Computed values

At the r2SCAN level, hexagonal ZnZr5Sb3 [#193] shows a resistivity rise at 300 K of 0.36 % per K, a resistivity at 77 K of 7.5 μΩ cm, a resistivity of 8nm wire along best of three axes at 300 K of 57 μΩ cm, a current weighted mean free path at 300 K of 6.3 nm, a Drude lifetime at 300 K of 16 fs and an electronic thermal conductivity by Wiedemann Franz at 300 K of 15 W/(m K).
At the HSE06 level, hexagonal SmLiGe [#189] shows a undoped conductivity over relaxation time (a, 300 K) of 2.2 ×10¹⁸ per Ω m s, a undoped conductivity over relaxation time (a, 600 K) of 4.3 ×10¹⁸ per Ω m s, a undoped conductivity over relaxation time (a, 900 K) of 6.4 ×10¹⁸ per Ω m s, a undoped conductivity over relaxation time (c, 300 K) of 14 ×10¹⁸ per Ω m s, a undoped conductivity over relaxation time (c, 600 K) of 26 ×10¹⁸ per Ω m s and a undoped conductivity over relaxation time (c, 900 K) of 38 ×10¹⁸ per Ω m s.
At the r2SCAN level, filled skutterudite Fe4LaP12 shows a rms displacement along one axis at 298 K (La) of 0.070 Å, a rms displacement along one axis at 298 K (Fe) of 0.050 Å and a rms displacement along one axis at 298 K (P) of 0.060 Å.
At the r2SCAN level, 6H-perovskite Ru2TmBa3O9 shows a highest phonon frequency of 796 cm-1, a mean phonon frequency of 296 cm-1, a Debye temperature of the mean phonon frequency of 568 K, a widest phonon gap of 58 cm-1, a zero point energy of 55.1 meV/atom and an isochoric specific heat at 298 K of 0.330 J/(g K).